{"formula": "nickel tin antimonide (Ni2SnSb)", "sg": "Pmmn", "case": "(001)-oriented surface, 13.5-Å-thick slab", "xc": "GGA-PBEsol", "density of states N(E) averaged over approximately EF ± 0.2 eV [states/eV per atom]": 0.589}
{"formula": "SbH4Br", "sg": "P4/nmm", "xc": "r2SCAN+D3(BJ)", "incompressibility [GPa]": 20}
{"formula": "intermetallic RhPdGa (100)", "sg": "I4mm", "case": "11.6-Å-thick slab", "xc": "HSE", "electron work function [eV]": 4.24}
{"formula": "HfTaSi2C4 (11-20)", "sg": "P3m1", "case": "8.1-Å-thick slab", "xc": "rMS-RPBEl", "density of states N(E) averaged over approximately EF ± 0.2 eV [states/eV per atom]": 0.152}
{"formula": "K2TiRuO6", "sg": "Fm-3m", "case": "neutral B interstitial, 40-atom cell", "xc": "GAM", "density of states N(E) averaged over approximately EF ± 0.4 eV [states/eV per atom]": 0.452}
{"formula": "Y6Ge2SbSe3", "sg": "P-1", "xc": "GGA-PBEsol", "density of states N(E) averaged over approximately EF ± 0.4 eV [states/eV per atom]": 0.235}
{"formula": "calcium tin oxide (Ca6SnO8)", "sg": "Fm-3m", "case": "H_O (6-fold site), 1 out of 16", "xc": "DFT-LDA", "remark": "doubtful: it includes the strain energy of another functional's geometry", "substitution energy [eV]": 6.71}
{"formula": "In5GaAsPSb4", "sg": "Cm", "xc": "GGA-PBEsol", "formation energy per atom [eV/atom]": -0.09}
{"formula": "intermetallic Pd3Au8 (100)", "sg": "C2/m", "case": "8.6-Å-thick slab", "xc": "HISS", "computed bandgap [eV]": 0.00}
{"formula": "Bi2Se2Te (100)", "sg": "Immm", "case": "8.5-Å-thick slab", "xc": "r²SCAN", "avg. NN distance rNN [Å]": 2.708, "separation of the film's two opposite outermost atomic planes [Å]": 7.099, "minimum nearest-neighbour distance [Å]": 2.626}
{"formula": "BaPdSiGe2 (100)", "sg": "I4mm", "case": "6.8-Å-thick slab", "xc": "DFT-LDA", "remark": "doubtful", "density of states N(E) averaged over approximately EF ± 0.2 eV [states/eV per atom]": 0.512}
{"formula": "SnGeTe3", "sg": "P-31m", "case": "2D sheet, N = 3 layers", "xc": "rVV10", "electron work function [eV]": 5.06}
{"formula": "NpAsS", "sg": "P4/nmm", "xc": "GGA-PBEsol", "atomic volume [A^3/atom]": 19.2}
{"formula": "Co4Pd3Ni3", "sg": "P3m1", "xc": "r²SCAN", "c13 [GPa]": 120.5, "c33 [GPa]": 320.8, "c44 [GPa]": 57.55, "highest spin magnetic moment among all atomic sites [μB]": 2.135, "Hill-averaged Poisson ratio": 0.326}
{"formula": "Be3Mn4Si3O12S", "sg": "P-43n", "xc": "TASK", "remark": "not the ground state", "highest spin magnetic moment among all atomic sites [μB]": 4.609}
{"formula": "copper ruthenium bromide (Cu2RuBr6)", "sg": "R-3", "xc": "HSE", "highest spin magnetic moment among all atomic sites [μB]": 0.833}
{"formula": "SrRuGe3", "sg": "P63/mmc", "case": "(11-20) surface, 9.2 Å film", "xc": "GGA-PBEsol", "electron work function [eV]": 4.14}
{"formula": "LuHCl", "case": "O_H in a sheet, 1 out of 8", "xc": "r²SCAN", "remark": "doubtful", "substitution energy [eV]": -5.10}
{"formula": "intermetallic HoAuPb (110)", "sg": "F-43m", "case": "4.8-Å-thick slab", "xc": "GGA-PBEsol", "density of states N(E) averaged over approximately EF ± 0.2 eV [states/eV per atom]": 1.836, "electron spin polarization in an energy window around EF [%]": -58.81, "highest spin magnetic moment among all atomic sites [μB]": 3.478}
{"formula": "tantalum niobium chromium nitride (Ta2Nb2CrN5)", "sg": "I4mm", "case": "(110)-oriented surface, 4.3-Å-thick slab", "xc": "HSE", "remark": "not the ground state", "magnetic moment [μB per atom]": 0.28}
{"formula": "Zn4STe3", "sg": "Amm2", "case": "neutral S vacancy, 32-atom cell, from the pure elements", "xc": "AM05", "remark": "doubtful: it includes the strain energy of another functional's geometry", "ΔEf [eV]": 3.37}
{"formula": "Y8C3NSe4", "sg": "R-3m", "case": "Te_Se (site 1 of 2), 1 out of 8", "xc": "DFT-LDA", "density of states N(E) averaged over approximately EF ± 0.4 eV [states/eV per atom]": 0.180}
{"formula": "Rb2ZrCl4Br2 (101)", "sg": "I4/m", "case": "11.9-Å-thick slab", "xc": "HSE", "E_vac − E_CBM [eV]": 2.96}
{"formula": "GaAlNAs", "sg": "Cm", "case": "Al_As⁰ (next to 1 Al and 3 Ga), relative to the pure elements, supercell of 36 atoms", "xc": "vdW-DF2", "remark": "doubtful: it includes the strain energy of another functional's geometry", "ΔEf [eV]": 1.03}
{"formula": "intermetallic FeIr2Pd", "sg": "R-3m", "xc": "GGA-PBEsol", "lattice parameter a [Å]": 2.682, "c lattice constant [Å]": 25.92, "calculated density [g/cc]": 16.86, "avg. NN distance rNN [Å]": 2.578, "minimum nearest-neighbour distance [Å]": 2.544}
{"formula": "Ti3W4", "sg": "R-3m", "case": "(0001) surface, 6.3 Å film", "xc": "WC", "electron work function [eV]": 3.93}
{"formula": "intermetallic Ni4CuAl5 (101)", "sg": "P4/mmm", "case": "8.5-Å-thick slab", "xc": "HSE12", "remark": "doubtful: it includes the strain energy of another functional's geometry", "specific surface energy [J m⁻²]": 2.34}
{"formula": "titanium niobium antimonide (Ti2NbSb)", "sg": "P4/mmm", "case": "(110)-oriented surface, 7.3-Å-thick slab", "xc": "TM", "electron work function [eV]": 4.25}
{"formula": "Al4GaN3As2", "sg": "P1", "xc": "PBE0", "remark": "doubtful: it includes the strain energy of another functional's geometry", "energy relative to the composition-weighted average of Ga5N3As2 and Al5N3As2 in their C2 forms [meV atom⁻¹]": 16.43}
{"formula": "SrCa3Ag3Pd", "sg": "Pmm2", "xc": "GGA-PBEsol", "density of states N(E) averaged over approximately EF ± 0.4 eV [states/eV per atom]": 0.567}
{"formula": "gold indium antimonide (Au2In3Sb)", "sg": "P-4m2", "xc": "SCAN+rVV10", "density of states N(E) averaged over approximately EF ± 0.4 eV [states/eV per atom]": 0.322}
{"formula": "zinc tungsten nitride (ZnW8N9)", "sg": "Cc", "case": "dopant pair: middle", "xc": "r²SCAN", "remark": "doubtful: the average over energy may be far from the value at the Fermi level itself, and can even change the other way", "density of states N(E) averaged over approximately EF ± 0.4 eV [states/eV per atom]": 0.385}